Calculated properties

crystal, symmetry, observed, theory, formation enthalpy [eV/atom]
inverse Heusler Fe₂CoSi, F4̄3m, -, r²SCANh, -0.2
beta-MnS, F-43m, "formation enthalpy = -1.03 eV/atom (β, sphalerite, 298 K)", optB86b-vdW, -0.6